Relaxed structures from a DFT study of a Ga vacancy near the interface of pseudomorphic Al0.25Ga0.75N on GaN(0001)

They can include metastable forms and reference structures, such as a clean host or a free molecule. Learned potentials proposed many of the starting structures, and made any amorphous part.

A periodic cell (Al20Ga139N160, charge +4, net moment 1 μB), relaxed in r2SCAN:
319
Lattice="12.7344 0 0 0 11.0283 0 0 0 25.7721" pbc="T T T"
N 9.54 1.857 0.643
N 3.173 1.844 0.67
N 12.722 1.846 0.715
N 6.357 1.854 0.698
N 1.577 4.601 0.716
N 4.77 4.598 0.701
N 7.948 4.6 0.688
N 11.124 4.596 0.692
N 3.171 7.361 0.717
N 6.361 7.357 0.658
N 9.533 7.358 0.702
N 12.72 7.358 0.67
N 1.581 10.114 0.716
N 4.764 10.116 0.717
N 7.951 10.118 0.715
N 11.127 10.116 0.715
Ga 7.954 0.935 1.346
Ga 4.771 6.442 1.35
Ga 11.133 6.44 1.349
Ga 1.587 0.927 1.359
Ga 4.761 0.931 1.354
Ga 11.122 0.932 1.351
Ga 3.174 3.675 1.353
Ga 6.357 3.684 1.363
Ga 9.537 3.677 1.353
Ga 12.72 3.682 1.364
Ga 1.574 6.443 1.36
Ga 7.941 6.441 1.353
Ga 3.172 9.198 1.37
Ga 6.357 9.189 1.355
Ga 9.539 9.195 1.367
Ga 12.723 9.191 1.359
N 1.586 0.925 3.301
N 4.77 0.926 3.297
N 7.955 0.927 3.291
N 11.13 0.925 3.295
N 3.178 3.679 3.297
N 6.362 3.681 3.301
N 9.542 3.679 3.293
N 12.724 3.681 3.303
N 1.582 6.438 3.301
N 4.771 6.438 3.294
N 7.95 6.435 3.294
N 11.135 6.436 3.292
N 3.177 9.195 3.308
N 6.361 9.191 3.297
N 9.543 9.192 3.305
N 12.726 9.192 3.301
Ga 3.178 1.842 3.945
Ga 6.362 1.842 3.942
Ga 9.543 1.843 3.947
Ga 12.726 1.841 3.942
Ga 1.585 4.599 3.942
Ga 4.769 4.6 3.942
Ga 7.953 4.599 3.945
Ga 11.134 4.599 3.944
Ga 3.178 7.355 3.942
Ga 6.361 7.355 3.945
Ga 9.543 7.353 3.943
Ga 12.726 7.355 3.945
Ga 1.584 10.113 3.945
Ga 4.771 10.114 3.942
Ga 7.951 10.115 3.94
Ga 11.136 10.114 3.942
N 3.182 1.839 5.894
N 6.366 1.84 5.895
N 9.548 1.84 5.897
N 12.731 1.839 5.895
N 1.589 4.595 5.894
N 4.774 4.596 5.893
N 7.958 4.596 5.897
N 11.138 4.596 5.896
N 3.182 7.353 5.893
N 6.366 7.353 5.896
N 9.547 7.352 5.895
N 12.73 7.352 5.896
N 1.589 10.11 5.895
N 4.774 10.111 5.893
N 7.956 10.112 5.892
N 11.139 10.112 5.894
Ga 1.591 0.92 6.526
Ga 4.774 0.919 6.527
Ga 7.957 0.919 6.53
Ga 11.14 0.92 6.529
Ga 3.182 3.677 6.526
Ga 6.365 3.677 6.53
Ga 9.548 3.677 6.532
Ga 12.732 3.677 6.529
Ga 1.591 6.434 6.526
Ga 4.773 6.434 6.527
Ga 7.956 6.433 6.53
Ga 11.14 6.433 6.529
Ga 3.182 9.191 6.527
Ga 6.365 9.192 6.527
Ga 9.547 9.192 6.525
Ga 12.732 9.191 6.526
N 1.596 0.918 8.486
N 4.778 0.917 8.486
N 7.962 0.916 8.493
N 11.143 0.917 8.492
N 0.002 3.676 8.493
N 3.187 3.674 8.485
N 6.37 3.675 8.495
N 9.553 3.673 8.498
N 1.595 6.432 8.486
N 4.776 6.432 8.486
N 7.959 6.429 8.493
N 11.144 6.43 8.492
N 0.002 9.189 8.485
N 3.187 9.189 8.489
N 6.369 9.189 8.488
N 9.55 9.188 8.488
Ga 0.005 1.833 9.107
Ga 3.188 1.837 9.11
Ga 6.367 1.833 9.109
Ga 9.553 1.834 9.114
Ga 1.599 4.595 9.108
Ga 4.775 4.596 9.11
Ga 7.962 4.593 9.116
Ga 11.145 4.594 9.114
Ga 0.005 7.351 9.105
Ga 3.187 7.35 9.112
Ga 6.365 7.352 9.108
Ga 9.552 7.351 9.107
Ga 1.594 10.108 9.109
Ga 4.779 10.109 9.113
Ga 7.959 10.105 9.113
Ga 11.145 10.104 9.108
N 0.01 1.828 11.076
N 3.195 1.836 11.078
N 6.372 1.83 11.08
N 9.556 1.831 11.096
N 1.607 4.593 11.078
N 4.779 4.596 11.08
N 7.97 4.59 11.102
N 11.148 4.591 11.099
N 0.009 7.348 11.073
N 3.192 7.346 11.082
N 6.368 7.349 11.076
N 9.555 7.348 11.078
N 1.597 10.106 11.077
N 4.785 10.109 11.084
N 7.96 10.102 11.087
N 11.149 10.099 11.079
Ga 1.607 0.914 11.694
Ga 4.781 0.915 11.704
Ga 7.954 0.909 11.695
Ga 11.159 0.905 11.686
Ga 0.022 3.666 11.672
Ga 3.195 3.671 11.7
Ga 6.362 3.666 11.676
Ga 9.561 3.665 11.693
Ga 1.6 6.43 11.695
Ga 4.781 6.43 11.705
Ga 7.959 6.442 11.684
Ga 11.151 6.443 11.684
Ga 0.011 9.185 11.694
Ga 3.191 9.187 11.687
Ga 6.367 9.182 11.704
Ga 9.555 9.185 11.689
N 0.033 3.661 13.643
N 6.365 3.666 13.65
N 1.641 0.933 13.671
N 4.764 0.937 13.691
N 7.982 0.921 13.685
N 11.134 0.911 13.669
N 3.205 3.637 13.685
N 9.569 3.628 13.749
N 1.571 6.444 13.674
N 4.816 6.442 13.693
N 7.93 6.456 13.673
N 11.179 6.463 13.676
N 0.013 9.15 13.672
N 6.369 9.142 13.689
N 3.196 9.188 13.651
N 9.554 9.175 13.663
Al 9.565 1.771 14.206
Ga 7.93 4.611 14.187
Ga 11.212 4.616 14.194
Ga 0.021 1.82 14.257
Al 3.198 1.832 14.262
Ga 6.372 1.842 14.288
Ga 1.621 4.594 14.264
Ga 4.785 4.591 14.285
Al 6.368 7.346 14.272
Ga 9.548 7.343 14.272
Al 0.02 7.354 14.252
Ga 3.19 7.354 14.267
Ga 1.605 10.107 14.263
Ga 4.782 10.108 14.274
Ga 7.958 10.089 14.27
Ga 11.155 10.083 14.266
N 3.204 1.834 16.171
N 9.57 1.786 16.157
N 0.011 1.857 16.237
N 1.587 4.57 16.243
N 7.961 4.565 16.219
N 11.219 4.579 16.235
N 0.006 7.342 16.162
N 6.388 7.322 16.204
N 3.188 7.392 16.242
N 1.631 10.09 16.236
N 11.107 10.059 16.248
N 6.395 1.917 16.307
Ga 9.593 3.653 16.304
N 4.853 4.572 16.288
N 9.528 7.345 16.286
N 4.762 10.098 16.253
N 7.993 10.078 16.251
Ga 1.62 0.913 16.826
Ga 4.787 0.931 16.838
Ga 7.962 0.9 16.813
Ga 11.174 0.883 16.805
Al 0.039 3.652 16.802
Ga 3.211 3.66 16.82
Ga 1.598 6.432 16.822
Ga 4.766 6.441 16.835
Ga 7.945 6.375 16.834
Ga 11.162 6.441 16.804
Ga 0.019 9.178 16.813
Al 3.192 9.198 16.826
Ga 6.367 9.172 16.826
Al 9.543 9.162 16.832
Al 6.43 3.723 16.856
N 0.028 3.643 18.71
N 9.515 9.102 18.742
N 3.191 9.217 18.726
N 1.647 0.949 18.793
N 7.986 0.908 18.784
N 11.139 0.889 18.778
N 4.802 0.994 18.808
N 3.231 3.635 18.79
N 1.548 6.445 18.793
N 4.755 6.47 18.799
N 11.172 6.456 18.781
N 6.361 9.106 18.794
N 0.02 9.152 18.781
N 6.602 3.951 18.898
N 7.795 6.141 18.957
Ga 0.029 1.811 19.421
Al 3.205 1.841 19.413
Ga 1.658 4.598 19.407
Ga 4.723 4.668 19.447
Al 6.26 7.345 19.445
Al 0.034 7.389 19.404
Ga 3.149 7.397 19.414
Ga 7.927 10.02 19.419
Ga 11.156 10.01 19.406
Ga 1.61 10.124 19.409
Ga 4.772 10.124 19.41
Al 9.567 1.401 19.517
Ga 6.423 1.851 19.459
N 7.577 4.811 19.546
Ga 11.504 4.766 19.501
Ga 9.546 7.279 19.456
N 7.765 4.668 20.966
N 3.172 1.848 21.291
N 9.534 1.841 21.269
N 1.533 4.581 21.348
N 11.162 4.585 21.333
N 6.316 7.38 21.3
N 12.709 7.355 21.281
N 11.089 10.093 21.348
N 6.36 1.887 21.366
N 12.724 1.875 21.356
N 4.755 4.603 21.363
N 3.153 7.406 21.36
N 9.528 7.388 21.366
N 1.608 10.098 21.356
N 4.727 10.107 21.355
N 7.976 10.1 21.357
Al 6.28 3.677 21.928
Ga 9.56 3.66 21.891
Ga 7.902 6.51 21.949
Ga 1.599 0.92 21.991
Ga 4.738 0.926 21.992
Ga 7.924 0.915 22.016
Ga 11.167 0.908 22.009
Al 0.014 3.655 22.001
Ga 3.147 3.665 22
Ga 1.567 6.447 21.991
Ga 4.732 6.462 22.01
Ga 11.138 6.478 22.015
Al 3.164 9.204 21.985
Ga 6.333 9.211 22.002
Al 9.534 9.205 21.99
Ga 12.732 9.19 21.991
N 6.366 3.701 23.796
N 9.509 3.658 23.819
N 1.613 0.948 23.926
N 7.979 0.946 23.924
N 11.091 0.948 23.922
N 4.73 0.953 23.923
N 3.166 3.645 23.928
N 12.714 3.682 23.861
N 7.902 6.446 23.872
N 1.538 6.46 23.924
N 4.787 6.465 23.931
N 11.161 6.46 23.926
N 3.171 9.203 23.863
N 6.354 9.161 23.928
N 9.534 9.195 23.859
N 12.717 9.158 23.923
Ga 6.351 1.862 24.539
Al 9.533 1.851 24.534
Ga 4.764 4.605 24.541
Ga 7.931 4.604 24.532
Ga 11.127 4.6 24.534
Al 6.345 7.361 24.549
Ga 9.53 7.363 24.545
Al 3.169 1.846 24.562
Ga 12.727 1.847 24.56
Ga 1.573 4.605 24.559
Ga 3.161 7.373 24.558
Al 12.725 7.363 24.564
Ga 1.584 10.115 24.555
Ga 4.754 10.118 24.558
Ga 7.949 10.109 24.561
Ga 11.123 10.108 24.558

A periodic cell (Al20Ga139N160, charge +3), relaxed in r2SCAN:
319
Lattice="12.7344 0 0 0 11.0283 0 0 0 25.7721" pbc="T T T"
N 6.381 7.329 0.643
N 0.003 1.824 0.714
N 3.187 1.822 0.668
N 6.371 1.829 0.702
N 9.553 1.827 0.658
N 1.594 4.579 0.712
N 4.786 4.575 0.696
N 7.961 4.579 0.691
N 11.142 4.575 0.699
N 0.002 7.336 0.668
N 3.189 7.338 0.714
N 9.546 7.332 0.691
N 1.597 10.092 0.714
N 4.779 10.09 0.716
N 7.963 10.091 0.719
N 11.142 10.091 0.717
Ga 4.774 0.908 1.348
Ga 7.967 0.91 1.346
Ga 11.139 0.908 1.349
Ga 3.189 3.655 1.346
Ga 9.552 3.655 1.347
Ga 4.789 6.418 1.339
Ga 7.957 6.416 1.348
Ga 11.147 6.419 1.341
Ga 6.371 9.161 1.347
Ga 1.6 0.907 1.351
Ga 0.002 3.661 1.358
Ga 6.372 3.662 1.357
Ga 1.59 6.42 1.351
Ga 0.004 9.169 1.354
Ga 3.186 9.175 1.365
Ga 9.553 9.169 1.359
N 1.597 0.91 3.298
N 4.778 0.91 3.295
N 7.963 0.91 3.294
N 11.142 0.91 3.296
N 0.001 3.667 3.302
N 3.189 3.665 3.294
N 6.372 3.667 3.3
N 9.552 3.665 3.293
N 1.593 6.424 3.297
N 4.783 6.423 3.289
N 7.96 6.422 3.293
N 11.145 6.423 3.29
N 0.003 9.178 3.3
N 3.187 9.18 3.307
N 6.37 9.174 3.294
N 9.553 9.176 3.302
Ga 0.002 1.828 3.938
Ga 3.187 1.829 3.941
Ga 6.371 1.828 3.938
Ga 9.553 1.829 3.941
Ga 1.596 4.585 3.937
Ga 4.779 4.586 3.938
Ga 7.963 4.585 3.941
Ga 11.144 4.586 3.938
Ga 0.002 7.342 3.941
Ga 3.188 7.34 3.938
Ga 6.37 7.34 3.943
Ga 9.553 7.339 3.94
Ga 1.594 10.101 3.941
Ga 4.78 10.1 3.938
Ga 7.961 10.098 3.936
Ga 11.145 10.1 3.939
N 0.003 1.833 5.892
N 3.187 1.834 5.893
N 6.37 1.834 5.892
N 9.553 1.835 5.894
N 1.595 4.59 5.891
N 4.779 4.591 5.893
N 7.962 4.592 5.895
N 11.144 4.591 5.893
N 0.002 7.346 5.894
N 3.188 7.346 5.892
N 6.371 7.347 5.896
N 9.553 7.346 5.895
N 1.594 10.105 5.894
N 4.78 10.105 5.893
N 7.961 10.104 5.892
N 11.144 10.105 5.893
Ga 1.594 0.916 6.527
Ga 4.778 0.915 6.526
Ga 7.961 0.915 6.524
Ga 11.146 0.915 6.525
Ga 0.003 3.672 6.526
Ga 3.186 3.672 6.526
Ga 6.37 3.672 6.528
Ga 9.553 3.672 6.528
Ga 1.595 6.428 6.526
Ga 4.778 6.429 6.528
Ga 7.962 6.429 6.531
Ga 11.145 6.429 6.528
Ga 0.003 9.186 6.526
Ga 3.187 9.186 6.526
Ga 6.37 9.186 6.528
Ga 9.553 9.186 6.528
N 1.594 0.922 8.487
N 4.777 0.922 8.485
N 7.961 0.92 8.484
N 11.146 0.921 8.485
N 0.003 3.677 8.488
N 3.185 3.677 8.486
N 6.37 3.678 8.492
N 9.552 3.678 8.49
N 1.595 6.433 8.486
N 4.778 6.435 8.49
N 7.961 6.435 8.495
N 11.144 6.435 8.49
N 0.003 9.192 8.485
N 3.186 9.191 8.488
N 6.369 9.191 8.491
N 9.553 9.191 8.493
Ga 0.003 1.839 9.115
Ga 3.186 1.841 9.114
Ga 6.369 1.836 9.112
Ga 9.553 1.837 9.109
Ga 1.596 4.596 9.115
Ga 4.774 4.596 9.111
Ga 7.962 4.597 9.117
Ga 11.147 4.596 9.11
Ga 0.005 7.355 9.109
Ga 3.185 7.353 9.112
Ga 6.368 7.354 9.115
Ga 9.554 7.353 9.116
Ga 1.593 10.113 9.112
Ga 4.776 10.114 9.111
Ga 7.96 10.114 9.111
Ga 11.149 10.114 9.111
N 0.002 1.843 11.084
N 3.187 1.847 11.079
N 6.37 1.84 11.08
N 9.553 1.842 11.075
N 1.597 4.601 11.084
N 4.772 4.601 11.079
N 7.963 4.605 11.096
N 11.146 4.6 11.079
N 0.004 7.359 11.075
N 3.185 7.356 11.081
N 6.368 7.359 11.091
N 9.554 7.356 11.096
N 1.592 10.118 11.079
N 4.776 10.122 11.079
N 7.958 10.124 11.081
N 11.15 10.122 11.079
Ga 1.596 0.927 11.704
Ga 4.775 0.931 11.707
Ga 7.962 0.933 11.709
Ga 11.144 0.93 11.707
Ga 0.004 3.682 11.698
Ga 3.185 3.681 11.71
Ga 6.36 3.677 11.682
Ga 9.562 3.675 11.691
Ga 1.593 6.439 11.703
Ga 4.769 6.434 11.698
Ga 7.958 6.444 11.699
Ga 11.157 6.434 11.693
Ga 0.004 9.197 11.701
Ga 3.184 9.199 11.69
Ga 6.365 9.207 11.692
Ga 9.556 9.21 11.679
N 6.361 3.68 13.649
N 9.556 9.22 13.646
N 1.625 0.95 13.678
N 4.75 0.957 13.686
N 7.991 0.958 13.693
N 11.111 0.956 13.687
N 9.561 3.644 13.672
N 3.191 3.656 13.691
N 12.733 3.69 13.665
N 11.187 6.45 13.679
N 1.563 6.458 13.679
N 4.798 6.45 13.682
N 7.93 6.468 13.731
N 0.001 9.166 13.676
N 3.185 9.203 13.652
N 6.363 9.181 13.67
Ga 7.962 4.563 14.208
Al 6.33 7.389 14.213
Ga 9.598 7.391 14.207
Ga 0.006 1.85 14.282
Al 3.183 1.851 14.271
Ga 6.367 1.853 14.297
Al 9.554 1.852 14.284
Ga 1.594 4.603 14.284
Ga 4.783 4.596 14.295
Ga 11.141 4.594 14.288
Al 0.012 7.366 14.261
Ga 3.176 7.366 14.269
Ga 1.593 10.124 14.274
Ga 4.767 10.133 14.272
Ga 7.958 10.129 14.266
Ga 11.155 10.133 14.274
N 3.187 1.854 16.174
N 9.54 1.882 16.207
N 7.936 4.603 16.223
N 0.001 7.365 16.168
N 3.187 7.4 16.242
N 6.344 7.386 16.16
N 9.574 7.416 16.239
N 1.623 10.105 16.244
N 4.745 10.118 16.246
N 7.99 10.105 16.24
N 11.11 10.115 16.248
N 0 1.888 16.25
N 6.383 1.919 16.289
N 1.561 4.581 16.26
N 4.849 4.576 16.297
N 11.14 4.578 16.285
Ga 7.964 6.466 16.368
Ga 1.599 0.937 16.84
Ga 7.966 0.93 16.848
Ga 4.772 0.953 16.836
Ga 11.138 0.95 16.838
Ga 3.193 3.676 16.847
Al 12.726 3.682 16.847
Ga 1.589 6.442 16.823
Ga 4.764 6.44 16.818
Ga 11.168 6.44 16.815
Ga 0.003 9.203 16.832
Al 3.182 9.208 16.828
Ga 6.362 9.226 16.816
Al 9.553 9.223 16.815
Al 6.432 3.713 16.889
Ga 9.503 3.704 16.887
N 12.677 3.693 18.746
N 3.189 9.201 18.73
N 9.543 9.2 18.718
N 7.99 0.889 18.806
N 1.627 0.96 18.803
N 4.769 0.989 18.801
N 11.079 0.99 18.803
N 3.241 3.658 18.811
N 1.56 6.444 18.786
N 4.798 6.445 18.78
N 11.19 6.443 18.784
N 6.363 9.172 18.782
N 12.726 9.162 18.8
N 6.677 3.738 18.885
N 9.262 3.69 18.946
Ga 6.42 1.815 19.447
Al 3.191 1.856 19.416
Ga 12.732 1.858 19.42
Ga 1.587 4.588 19.412
Ga 4.845 4.611 19.442
Ga 11.085 4.605 19.444
Al 0.045 7.36 19.406
Ga 3.13 7.37 19.409
Ga 1.596 10.127 19.412
Ga 7.959 10.093 19.435
Ga 4.737 10.171 19.412
Ga 11.167 10.168 19.414
Al 9.49 1.804 19.45
N 7.962 4.438 19.462
Al 6.032 7.544 19.515
Ga 9.864 7.537 19.506
N 7.929 4.45 21.04
N 3.187 1.819 21.295
N 9.55 1.78 21.31
N 6.368 7.325 21.276
N 12.732 7.333 21.284
N 9.553 7.363 21.343
N 6.366 1.817 21.373
N 12.732 1.856 21.365
N 1.56 4.559 21.357
N 4.816 4.556 21.362
N 11.168 4.555 21.365
N 3.19 7.371 21.354
N 1.626 10.074 21.359
N 4.747 10.062 21.355
N 7.992 10.058 21.369
N 11.106 10.064 21.355
Al 6.353 3.612 21.916
Ga 9.565 3.607 21.931
Ga 7.953 6.366 21.864
Ga 1.6 0.906 21.986
Ga 4.755 0.896 21.995
Ga 7.965 0.886 22.01
Ga 11.149 0.895 21.997
Ga 3.176 3.643 21.983
Al 0.007 3.65 21.981
Ga 1.586 6.415 21.987
Ga 4.758 6.398 22.006
Ga 11.181 6.399 22.006
Ga 0.007 9.167 21.985
Al 3.18 9.174 21.983
Ga 6.372 9.186 22.011
Al 9.547 9.19 22.004
N 6.39 3.661 23.8
N 7.927 6.401 23.82
N 1.629 0.922 23.926
N 4.744 0.918 23.93
N 7.996 0.909 23.936
N 11.111 0.916 23.931
N 3.19 3.618 23.921
N 9.538 3.618 23.873
N 0.001 3.658 23.859
N 1.56 6.436 23.923
N 4.811 6.432 23.922
N 11.181 6.433 23.925
N 0.002 9.131 23.924
N 6.371 9.123 23.929
N 3.187 9.171 23.861
N 9.551 9.163 23.867
Ga 0.005 1.824 24.549
Ga 6.372 1.826 24.535
Al 9.552 1.817 24.544
Ga 1.591 4.574 24.547
Ga 4.792 4.565 24.53
Ga 7.958 4.566 24.527
Ga 11.146 4.566 24.534
Al 6.378 7.319 24.526
Ga 9.544 7.324 24.524
Ga 1.599 10.091 24.548
Al 3.185 1.819 24.554
Al 0.006 7.338 24.557
Ga 3.183 7.343 24.551
Ga 4.769 10.086 24.555
Ga 7.967 10.082 24.561
Ga 11.144 10.085 24.554

A periodic cell (Al20Ga139N160, charge +2, net moment 1 μB), relaxed in r2SCAN:
319
Lattice="12.7344 0 0 0 11.0283 0 0 0 25.7721" pbc="T T T"
N 6.375 7.329 0.636
N 3.182 1.823 0.663
N 6.366 1.829 0.696
N 9.549 1.827 0.652
N 12.732 1.825 0.709
N 1.589 4.579 0.705
N 4.782 4.576 0.689
N 7.956 4.578 0.686
N 11.138 4.576 0.69
N 3.185 7.337 0.705
N 9.541 7.332 0.682
N 12.73 7.336 0.658
N 1.592 10.092 0.709
N 4.775 10.09 0.708
N 7.959 10.09 0.707
N 11.136 10.09 0.707
Ga 1.595 0.908 1.343
Ga 4.77 0.908 1.338
Ga 7.963 0.908 1.334
Ga 11.134 0.907 1.338
Ga 3.185 3.656 1.336
Ga 6.367 3.661 1.348
Ga 9.548 3.655 1.337
Ga 12.731 3.662 1.348
Ga 1.585 6.421 1.34
Ga 4.784 6.418 1.329
Ga 7.952 6.417 1.336
Ga 11.142 6.419 1.33
Ga 6.367 9.161 1.336
Ga 9.548 9.168 1.347
Ga 12.732 9.168 1.342
Ga 3.182 9.175 1.354
N 1.592 0.912 3.293
N 4.774 0.911 3.289
N 7.959 0.91 3.286
N 11.138 0.911 3.289
N 3.184 3.667 3.288
N 6.367 3.668 3.293
N 9.548 3.666 3.286
N 12.731 3.669 3.295
N 1.589 6.426 3.29
N 4.778 6.425 3.282
N 7.956 6.423 3.285
N 11.141 6.425 3.283
N 3.183 9.181 3.299
N 6.366 9.175 3.287
N 9.549 9.177 3.294
N 12.733 9.179 3.292
Ga 3.184 1.831 3.935
Ga 6.367 1.829 3.932
Ga 9.549 1.83 3.934
Ga 12.732 1.829 3.932
Ga 1.592 4.587 3.931
Ga 4.774 4.588 3.931
Ga 7.959 4.587 3.933
Ga 11.14 4.588 3.931
Ga 3.184 7.342 3.931
Ga 6.366 7.342 3.935
Ga 9.549 7.341 3.932
Ga 12.732 7.343 3.934
Ga 1.59 10.102 3.935
Ga 4.776 10.101 3.932
Ga 7.957 10.1 3.929
Ga 11.141 10.101 3.932
N -0.001 1.836 5.887
N 3.184 1.837 5.889
N 6.367 1.837 5.886
N 9.55 1.837 5.888
N 1.592 4.593 5.887
N 4.775 4.594 5.886
N 7.959 4.594 5.888
N 11.141 4.594 5.886
N -0.001 7.349 5.888
N 3.184 7.349 5.886
N 6.367 7.35 5.889
N 9.55 7.349 5.887
N 1.591 10.107 5.889
N 4.776 10.108 5.887
N 7.958 10.107 5.885
N 11.142 10.108 5.887
Ga 1.591 0.918 6.525
Ga 4.775 0.918 6.524
Ga 7.958 0.918 6.523
Ga 11.142 0.918 6.524
Ga 0 3.675 6.524
Ga 3.183 3.675 6.525
Ga 6.367 3.675 6.525
Ga 9.55 3.675 6.525
Ga 1.592 6.431 6.524
Ga 4.775 6.431 6.525
Ga 7.959 6.432 6.526
Ga 11.142 6.431 6.525
Ga -0.001 9.189 6.524
Ga 3.184 9.188 6.524
Ga 6.367 9.19 6.524
Ga 9.55 9.189 6.524
N 1.592 0.926 8.484
N 4.776 0.926 8.483
N 7.959 0.925 8.482
N 11.143 0.926 8.483
N 0 3.682 8.486
N 3.184 3.682 8.484
N 6.367 3.682 8.487
N 9.55 3.682 8.484
N 1.593 6.437 8.484
N 4.776 6.437 8.484
N 7.959 6.439 8.486
N 11.143 6.438 8.484
N 0 9.195 8.482
N 3.184 9.195 8.485
N 6.367 9.196 8.484
N 9.55 9.196 8.486
Ga 0 1.843 9.117
Ga 3.184 1.845 9.116
Ga 6.368 1.843 9.116
Ga 9.551 1.844 9.114
Ga 1.593 4.601 9.118
Ga 4.774 4.601 9.117
Ga 7.96 4.601 9.116
Ga 11.142 4.601 9.115
Ga 0.001 7.358 9.112
Ga 3.184 7.356 9.116
Ga 6.366 7.358 9.113
Ga 9.552 7.357 9.114
Ga 1.591 10.116 9.113
Ga 4.776 10.117 9.114
Ga 7.958 10.118 9.115
Ga 11.145 10.118 9.114
N 0 1.849 11.082
N 6.369 1.85 11.082
N 3.186 1.852 11.079
N 9.55 1.852 11.076
N 1.596 4.606 11.084
N 4.775 4.607 11.083
N 7.962 4.609 11.084
N 11.141 4.606 11.081
N 0.001 7.363 11.075
N 3.186 7.36 11.082
N 6.366 7.365 11.078
N 9.554 7.362 11.082
N 1.591 10.123 11.077
N 4.778 10.127 11.079
N 7.957 10.127 11.081
N 11.147 10.127 11.078
Ga 1.594 0.933 11.708
Ga 4.777 0.936 11.712
Ga 7.961 0.938 11.714
Ga 11.14 0.936 11.712
Ga 0 3.689 11.703
Ga 3.186 3.688 11.716
Ga 6.367 3.688 11.699
Ga 9.552 3.686 11.707
Ga 1.592 6.444 11.709
Ga 4.776 6.442 11.711
Ga 7.958 6.449 11.7
Ga 11.148 6.442 11.706
Ga 0.001 9.202 11.704
Ga 3.184 9.203 11.694
Ga 6.366 9.205 11.702
Ga 9.553 9.208 11.689
N 9.553 9.216 13.649
N 1.624 0.957 13.678
N 4.753 0.964 13.687
N 7.99 0.964 13.692
N 11.106 0.964 13.686
N 3.192 3.663 13.693
N 6.374 3.698 13.665
N 9.546 3.662 13.686
N 12.73 3.697 13.666
N 1.562 6.465 13.68
N 4.809 6.46 13.692
N 7.93 6.477 13.682
N 11.176 6.46 13.684
N -0.001 9.172 13.675
N 3.185 9.208 13.652
N 6.365 9.177 13.676
Ga 9.563 7.38 14.248
Ga 0.002 1.856 14.286
Al 3.184 1.857 14.275
Ga 6.371 1.867 14.303
Al 9.549 1.866 14.29
Ga 1.593 4.61 14.29
Ga 4.787 4.604 14.305
Ga 7.962 4.62 14.264
Ga 11.136 4.604 14.297
Al 0.004 7.371 14.266
Ga 3.182 7.371 14.277
Al 6.363 7.378 14.251
Ga 1.592 10.128 14.278
Ga 4.772 10.134 14.276
Ga 7.959 10.133 14.271
Ga 11.148 10.135 14.277
N 3.186 1.86 16.176
N 9.538 1.891 16.209
N 0 7.37 16.169
N 3.188 7.404 16.245
N 6.363 7.387 16.178
N 9.569 7.426 16.24
N 1.622 10.11 16.244
N 4.743 10.125 16.244
N 7.989 10.116 16.237
N 11.112 10.126 16.244
N -0.001 1.894 16.251
N 6.382 1.929 16.291
N 1.56 4.588 16.262
N 4.847 4.581 16.302
N 11.14 4.583 16.287
N 7.935 4.651 16.264
Ga 7.968 6.504 16.735
Ga 1.597 0.941 16.843
Ga 4.772 0.957 16.842
Ga 11.135 0.956 16.844
Ga 1.587 6.451 16.835
Ga 4.774 6.45 16.826
Ga 11.159 6.451 16.825
Ga 0 9.207 16.835
Al 3.182 9.212 16.832
Ga 6.361 9.231 16.823
Al 9.555 9.233 16.82
Ga 7.965 0.936 16.85
Ga 3.193 3.683 16.851
Al 6.437 3.724 16.897
Ga 9.496 3.715 16.894
Al 12.723 3.688 16.851
N 12.675 3.694 18.748
N 3.184 9.202 18.729
N 9.549 9.215 18.714
N 7.986 0.895 18.805
N 1.623 0.961 18.804
N 4.762 0.981 18.804
N 11.079 0.983 18.806
N 3.238 3.66 18.814
N 1.553 6.456 18.795
N 4.822 6.452 18.785
N 11.152 6.452 18.787
N 6.354 9.184 18.783
N 12.725 9.165 18.797
N 6.672 3.723 18.893
N 9.26 3.676 18.953
Ga 6.411 1.806 19.446
Al 9.491 1.797 19.449
Al 3.189 1.854 19.415
Ga 12.725 1.855 19.418
Ga 1.582 4.598 19.409
Ga 4.845 4.618 19.438
Ga 11.078 4.617 19.436
Al 0.003 7.363 19.403
Ga 3.158 7.371 19.406
Ga 9.62 7.428 19.389
Al 6.227 7.46 19.423
Ga 1.592 10.121 19.407
Ga 4.746 10.145 19.41
Ga 7.96 10.092 19.416
Ga 11.147 10.138 19.41
N 7.958 4.407 19.474
N 7.924 4.432 21.043
N 3.183 1.82 21.295
N 9.546 1.775 21.31
N 6.37 7.318 21.251
N 12.727 7.333 21.283
N 9.537 7.354 21.31
N 6.361 1.811 21.375
N 12.728 1.856 21.366
N 1.555 4.559 21.356
N 4.813 4.555 21.36
N 11.162 4.554 21.36
N 3.184 7.37 21.352
N 1.622 10.075 21.358
N 4.741 10.061 21.356
N 7.987 10.055 21.358
N 11.104 10.062 21.355
Al 6.349 3.607 21.91
Ga 9.561 3.603 21.923
Ga 7.952 6.371 21.856
Ga 1.595 0.906 21.978
Ga 4.751 0.889 21.988
Ga 7.961 0.876 22
Ga 11.145 0.888 21.987
Ga 3.174 3.646 21.974
Al 0.001 3.653 21.973
Ga 1.58 6.418 21.974
Ga 4.767 6.41 21.977
Ga 11.155 6.412 21.971
Ga 0 9.165 21.974
Al 3.176 9.171 21.974
Ga 6.367 9.168 21.98
Al 9.544 9.169 21.97
N 6.385 3.658 23.797
N 7.92 6.397 23.82
N 9.546 9.158 23.847
N 1.624 0.921 23.924
N 4.738 0.916 23.928
N 7.991 0.906 23.932
N 11.106 0.914 23.927
N 3.185 3.617 23.917
N 9.534 3.615 23.869
N 12.731 3.657 23.855
N 1.554 6.435 23.917
N 4.808 6.433 23.908
N 11.173 6.434 23.906
N 6.366 9.119 23.914
N 12.732 9.131 23.919
N 3.181 9.171 23.857
Ga -0.001 1.823 24.539
Al 3.18 1.819 24.546
Ga 6.367 1.823 24.525
Al 9.548 1.815 24.534
Ga 1.586 4.575 24.535
Ga 4.787 4.568 24.515
Ga 7.953 4.564 24.518
Ga 11.139 4.57 24.518
Ga 3.18 7.34 24.536
Al 6.373 7.317 24.514
Ga 9.539 7.322 24.508
Al 12.732 7.335 24.541
Ga 1.593 10.089 24.538
Ga 4.768 10.082 24.54
Ga 7.962 10.075 24.541
Ga 11.136 10.081 24.538
